Computed values

r²SCAN+SOC predicts that the (100) facet of Nb-W-Mo compound NbWMo₂ (space group Immm) (11.1 Å thick layer) has a work function Φ of 4.03 eV.
r²SCAN+D4 gives the (110) facet of Ga-Al compound Ga₇Al₃ (space group C2/m) (11.5 Å thick layer) a work function Φ of 4.31 eV.
DFT (PBEsol) predicts that the inverse Heusler Mn₂CoSb(110) surface (6.3 Å thick layer) (remark: doubtful) has a work function Φ of 4.42 eV.
r2SCAN meta-GGA gives the Bf-titanium monoboride(100) surface (6.5 Å thick layer) a work function Φ of 3.86 eV.
r²SCAN+SOC gives the (11-20) surface of TiMoC (space group R3m) (4.5 Å film) a work function Φ of 3.54 eV.
r2SCAN meta-GGA gives the (110) surface of GdCu (space group Pm-3m) (14.6 Å film) a work function Φ of 3.12 eV.
r2SCAN meta-GGA predicts that the (100) surface of MnFe7 (space group Cmmm) (5.6 Å film) has a work function Φ of 3.74 eV.
r2SCAN meta-GGA gives the (112̄0) facet of Mg-Pd-Cu compound Mg₆Pd₂Cu (space group P3̄m1) (6.9 Å thick layer) a work function Φ of 3.91 eV.
TASK predicts that the (110) facet of Sc-Zr-In-Ga compound ScZrInGa (space group P4mm) (8.7 Å thick layer) has a work function Φ of 3.35 eV.
r2SCAN meta-GGA gives the (010) facet of Ce-Ru-Sn compound CeRuSn (space group C2/m) (4.8 Å thick layer) a work function Φ of 3.88 eV.
LDA+U gives the (010) surface of MgCu2O3 (space group Pmmn) (18.7 Å film) a work function Φ of 6.04 eV.
HSE06 hybrid DFT predicts that the (110) facet of Cr-Ir compound CrIr₅ (space group P4/mmm) (3.8 Å thick layer) has a work function Φ of 5.57 eV.
r2SCAN meta-GGA gives the (100) facet of Mg-Ag-Al compound Mg₆AgAl (space group I4/mmm) (11.2 Å thick layer) a work function Φ of 3.71 eV.
HSE06 hybrid DFT predicts that a (11-20) film of PdNi (about 8 Å thick, with Ru for the outermost Pd) (remark: doubtful) has a work function Φ of 4.11 eV.
BEEF-vdW predicts that the (110) facet of Ag-Cu-In-Bi compound AgCuIn₂Bi₂ (space group F222) (4.8 Å thick layer) (remark: doubtful) has a work function Φ of 4.18 eV.
r²SCAN+rVV10 gives the (112̄0) facet of Co-Cu-In compound CoCu₃In₆ (space group P3m1) (8.9 Å thick layer) a work function Φ of 4.41 eV.
DFT-LDA predicts that a two-dimensional crystal of Pd₂Te₂SeS (remark: doubtful) has a work function Φ of 6.18 eV.
DFT (PBEsol) predicts that the (100) facet of Au-Cu-Sn compound Au₂Cu₂Sn (space group P4/mbm) (10.4 Å thick layer) has a work function Φ of 4.58 eV.
HISS gives the (110) facet of Hf-Zr-Ga compound HfZrGa₂ (space group I4₁md) (5.4 Å thick layer) a work function Φ of 4.92 eV.
optB88-vdW predicts that the (010) facet of Ti-Ta-Al compound Ti₂TaAl₃ (space group Cmmm) (17.8 Å thick layer) has a work function Φ of 4.17 eV.
DFT-LDA predicts that a neutral Ga vacancy (site 1 of 3) in a sheet of indium gallium selenide InGa₃Se₄ (cell size N_atoms = 32) (remark: doubtful) has a work function Φ of 5.75 eV.
r²SCAN+SOC predicts that the (110) facet of zirconium platinum silicide Zr₂Pt₃Si₄ (space group Cmce) (7.6 Å thick layer) has a work function Φ of 4.53 eV.
DFT (PBEsol) gives a thin (101̄0)-oriented layer of Ca-Zn-Pb compound CaZnPb (approximately 12 Å thick, with In on the outermost Zn sites) a work function Φ of 4.40 eV.
HSE12s+SOC gives the CrB-type YGe(110) surface (space group Cmcm) (11.8 Å thick layer) a work function Φ of 2.40 eV.